First-principles data

formula	system	functional	remark	result
β-Si3N4(0001) with 6.0 NH2 and 6.0 NH per nm²	reaction N-WCl4* + NH3 + NH3 → N-WCl3(NH2)* + NH3·HCl (co-reactant's ligand exchange; following N-H* + WCl5 → N-WCl4* + HCl; the grafted W is bonded to one N of the surface; one surface proton has also moved), 1.50 nm² cell	ωB97M-V//r2SCAN+rVV10	not checked against measurements	co-adsorption energy of both molecules before reaction (negative if bound) -1.37 eV; reaction energy (from the separated reactants to the adsorbed products, before desorption) -0.55 eV
α-cristobalite SiO2(101) surface with 4.9 single silanols/nm²	etch step (*O)3SiF + HCl(g) + H2O(g) → (*O)2SiClF + *OH + H2O(g) (HCl breaking the Si-O back bond, with H2O as the proton's relay), 1.63 nm² slab model	rev-vdW-DF2//r2SCAN+rVV10	not checked against measurements; a proton is already shared or passed in the adsorbed state	co-adsorption energy of both molecules before reaction (negative if bound) -1.29 eV